Computed values

Q: What does r²SCAN+rVV10 give for single-layer Sb2Te3 supported on TaN(110) (remark: the sheet didn't stay whole)?
A: The ideal work of separation (unrelaxed) is 2.500 J m-2, the interlayer spacing at the contact is 2.496 Å, the WF of the contact is 4.360 eV and the vacuum level with the sheet relative to that without it is 0.174 eV.

Q: What does r²SCAN+rVV10 give for monolayer BiOCl on Mo(110) (remark: the sheet didn't stay whole)?
A: The ideal work of separation (unrelaxed) is 1.926 J m-2, the interlayer spacing at the contact is 2.336 Å, the WF of the contact is 4.652 eV and the vacuum level with the sheet relative to that without it is -0.186 eV.

Q: What does r²SCAN+rVV10 give for monolayer GeS on Ti2CCl2?
A: The ideal work of separation (unrelaxed) is 0.276 J m-2, the interlayer spacing at the contact is 3.197 Å, the WF of the contact is 4.625 eV and the vacuum level with the sheet relative to that without it is 0.105 eV.

Q: What does r²SCAN+rVV10 give for single-layer InSe supported on 1T-TaS2?
A: The ideal work of separation (unrelaxed) is 0.253 J m-2, the interlayer spacing at the contact is 3.292 Å, the WF of the contact is 5.196 eV and the vacuum level with the sheet relative to that without it is -0.082 eV.

Q: What does r²SCAN+rVV10 give for single-layer phosphorene supported on Sc(10-10) (remark: the sheet didn't stay whole)?
A: The ideal work of separation (unrelaxed) is 5.556 J m-2, the interlayer spacing at the contact is 1.382 Å, the WF of the contact is 3.684 eV and the vacuum level with the sheet relative to that without it is 1.107 eV.

Q: What does r²SCAN+rVV10 give for single-layer α-In2Se3 (tetrahedral In down) supported on Bi(01-12)?
A: The ideal work of separation (unrelaxed) is 0.285 J m-2, the interlayer spacing at the contact is 3.486 Å, the WF of the contact is 4.128 eV and the vacuum level with the sheet relative to that without it is 1.464 eV.

Q: What does r²SCAN+rVV10 give for single-layer ZrNCl supported on HfN(100)?
A: The ideal work of separation (unrelaxed) is 1.476 J m-2, the interlayer spacing at the contact is 2.709 Å, the WF of the contact is 2.257 eV and the vacuum level with the sheet relative to that without it is 2.198 eV.

Task: estimate the r²SCAN+rVV10 result for single-layer MoSSe (Se side down) supported on NiSi2(110).
Answer: ideal work of separation (unrelaxed) 0.366 J m-2, interlayer spacing at the contact 3.342 Å, WF of the contact 5.034 eV and vacuum level with the sheet relative to that without it 0.554 eV

Q: What does r²SCAN+rVV10 give for single-layer SnSe supported on AuAl2(111) (remark: the sheet didn't stay whole)?
A: The ideal work of separation (unrelaxed) is 1.170 J m-2, the interlayer spacing at the contact is 2.437 Å, the WF of the contact is 4.462 eV and the vacuum level with the sheet relative to that without it is -0.322 eV.

Q: What does r²SCAN+rVV10 give for single-layer arsenene supported on Ta2Se?
A: The ideal work of separation (unrelaxed) is 0.311 J m-2, the interlayer spacing at the contact is 3.328 Å, the WF of the contact is 3.779 eV and the vacuum level with the sheet relative to that without it is 0.269 eV.

Q: What does r²SCAN+rVV10 give for single-layer MoSe2 supported on Ta(100) (remark: the sheet didn't stay whole)?
A: The ideal work of separation (unrelaxed) is 3.167 J m-2, the interlayer spacing at the contact is 2.065 Å, the WF of the contact is 3.940 eV and the vacuum level with the sheet relative to that without it is 0.603 eV.

Q: What does r²SCAN+rVV10 give for single-layer PtS2 supported on W(111) (remark: the sheet didn't stay whole)?
A: The ideal work of separation (unrelaxed) is 4.781 J m-2, the interlayer spacing at the contact is 1.509 Å, the WF of the contact is 4.227 eV and the vacuum level with the sheet relative to that without it is 1.343 eV.